Computed values

Fe2TiSi in Fm-3m, temperature: 300, grain: 50 by HSE → lattice thermal conductivity in its best direction at 300 K by the Boltzmann equation in HSE06 98.75 W/(m K), mean lattice thermal conductivity with one isotope of each element at 300 K by the Boltzmann equation in HSE06 127.70 W/(m K), share of the heat-carrying phonons' scattering that is by four-phonon collisions at 300 K by the Boltzmann equation in HSE06 7.0 %, free path beyond which half of the heat is carried at 300 K by the Boltzmann equation in HSE06 78.2 nm, lattice thermal conductivity along a at 300 K by the Boltzmann equation in HSE06 98.75 W/(m K), lattice thermal conductivity along b at 300 K by the Boltzmann equation in HSE06 98.75 W/(m K)